{"compound": "Ca3Au3SnP2", "space_group": "P-62m", "method": "r²SCAN", "mass density [g cm⁻³]": 7.84, "cohesive energy (E_coh) [eV per atom]": 3.82, "electronic density of states at the Fermi level N(E_F) [per eV per atom]": 0.18}
{"compound": "RhReAs2Te2", "space_group": "P2_12_12, orthorhombic", "method": "r2SCAN+rVV10", "mass density [g cm⁻³]": 9.54, "E_hull (compound itself excluded from the hull) [meV atom⁻¹]": 40, "cohesive energy (E_coh) [eV per atom]": 4.49}
{"compound": "Sr-Hg-Sn compound SrHg2Sn2", "space_group": "I4/mmm, tetragonal", "method": "GGA-PBEsol", "mass density [g cm⁻³]": 8.69, "electronic density of states at the Fermi level N(E_F) [per eV per atom]": 0.27}
{"compound": "CoMnF4", "space_group": "R-3m", "method": "r2SCAN+U", "mass density [g cm⁻³]": 4.81, "E_hull (compound itself excluded from the hull) [meV atom⁻¹]": 38}
{"compound": "actinium hafnium oxide AcHfO3", "space_group": "Pm-3m, cubic", "method": "r²SCAN", "mass density [g cm⁻³]": 10.45, "E_hull (compound itself excluded from the hull) [meV atom⁻¹]": 231, "cohesive energy (E_coh) [eV per atom]": 7.05, "electronic density of states at the Fermi level N(E_F) [per eV per atom]": 0.35}
{"compound": "rubidium lithium zirconium telluride Rb2Li2ZrTe4", "space_group": "Ibam, orthorhombic", "method": "r²SCAN", "mass density [g cm⁻³]": 4.04, "E_hull (compound itself excluded from the hull) [meV atom⁻¹]": 5, "cohesive energy (E_coh) [eV per atom]": 3.38}
{"compound": "potassium zinc scandium selenide KZnScSe3", "space_group": "P2_1/m, monoclinic", "method": "r2SCAN+rVV10", "mass density [g cm⁻³]": 4.14, "cohesive energy (E_coh) [eV per atom]": 3.99}
{"compound": "cesium barium niobium oxide CsBa4Nb3O12", "space_group": "R-3m, rhombohedral", "method": "r²SCAN", "mass density [g cm⁻³]": 5.21, "cohesive energy (E_coh) [eV per atom]": 6.15}
{"compound": "Y-Pt-Tl compound Y2Pt2Tl", "space_group": "P4/mbm, tetragonal", "method": "r²SCAN", "mass density [g cm⁻³]": 11.54, "E_hull (compound itself excluded from the hull) [meV atom⁻¹]": -7, "cohesive energy (E_coh) [eV per atom]": 5.42, "electronic density of states at the Fermi level N(E_F) [per eV per atom]": 0.54}
{"compound": "Bi2HgSe2Cl4", "space_group": "C2/m, monoclinic", "method": "GGA-PBEsol", "mass density [g cm⁻³]": 6.41}
{"compound": "Bi2Ta3S6", "space_group": "P63/mcm", "method": "optB86b-vdW", "mass density [g cm⁻³]": 7.74, "E_hull (compound itself excluded from the hull) [meV atom⁻¹]": -32, "electronic density of states at the Fermi level N(E_F) [per eV per atom]": 0.29}
{"compound": "lithium silver antimonide Li2AgSb", "space_group": "F-43m, cubic", "method": "r²SCAN", "mass density [g cm⁻³]": 5.59, "E_hull (compound itself excluded from the hull) [meV atom⁻¹]": -6, "cohesive energy (E_coh) [eV per atom]": 2.65}
{"compound": "thorium aluminum hydride Th2AlH5", "space_group": "I4/mcm, tetragonal", "method": "r2SCAN+rVV10", "mass density [g cm⁻³]": 8.65, "E_hull (compound itself excluded from the hull) [meV atom⁻¹]": 156, "cohesive energy (E_coh) [eV per atom]": 3.92, "electronic density of states at the Fermi level N(E_F) [per eV per atom]": 0.11}
{"compound": "thorium gold silicide ThAuSi", "space_group": "I4_1md, tetragonal", "method": "r²SCAN", "mass density [g cm⁻³]": 11.36, "E_hull (compound itself excluded from the hull) [meV atom⁻¹]": -27, "cohesive energy (E_coh) [eV per atom]": 5.53, "electronic density of states at the Fermi level N(E_F) [per eV per atom]": 0.70}
{"compound": "Rb-Au compound RbAu2", "space_group": "Fd-3m, cubic", "method": "r²SCAN", "mass density [g cm⁻³]": 11.10, "E_hull (compound itself excluded from the hull) [meV atom⁻¹]": 90, "cohesive energy (E_coh) [eV per atom]": 2.76, "electronic density of states at the Fermi level N(E_F) [per eV per atom]": 0.30}
{"compound": "CoPtO2 (platinum cobaltate)", "space_group": "P6_3/mmc, hexagonal", "method": "r²SCAN", "mass density [g cm⁻³]": 11.62, "E_hull (compound itself excluded from the hull) [meV atom⁻¹]": -111, "cohesive energy (E_coh) [eV per atom]": 5.10, "electronic density of states at the Fermi level N(E_F) [per eV per atom]": 0.10}